DFT results

HgO5RuSr (#176) by r²SCAN → electron density of states mass 14 m_e, effective density of conduction states at 300 K 1.3e+21 per cm³, distance to the next conduction band of its spin 0.00 eV, hole density of states mass 12 m_e, effective density of valence states at 300 K 9.9e+20 per cm³, distance to the next valence band of its spin 0.00 eV
Rb$_{3}$MoO$_{4}$ (Pmn2$_{1}$) by r2SCAN+U+rVV10 → electron density of states mass 0.65 m_e, effective density of conduction states at 300 K 1.3e+19 per cm³, distance to the next conduction band of its spin 0.42 eV, hole mass 28 m_e, hole density of states mass 18 m_e, effective density of valence states at 300 K 2e+21 per cm³
BiMg$_{2}$ZrO$_{6}$ (R3) by r²SCAN → electron density of states mass 1.2 m_e, effective density of conduction states at 300 K 3.3e+19 per cm³, distance to the next conduction band of its spin 3.76 eV, distance to the conduction bottom of the other spin 3.77 eV, hole mass 5.2 m_e, hole density of states mass 13 m_e
C$_{16}$H$_{18}$Cu$_{3}$N$_{2}$O$_{18}$P$_{4}$ (P$\bar{1}$) by r2SCAN+rVV10 → electron density of states mass 14 m_e, effective density of conduction states at 300 K 1.3e+21 per cm³, distance to the next conduction band of its spin 0.16 eV, hole density of states mass 19 m_e, effective density of valence states at 300 K 2.1e+21 per cm³, distance to the next valence band of its spin 0.00 eV